Calculated properties

With HSE06 on r2SCAN geometries, we obtain for a Zn atom (bonded to 4 O at 1.88 to 2.06 Å) in reduced-density amorphous InGaZnO4 (ρ = 5.24 g cm⁻³) (defect-free quenched configuration #5) (remark: such values missed their lab check; a learned potential made the glass) a C_Q (e²qQ/h) of ⁶⁷Zn of 26.2 MHz.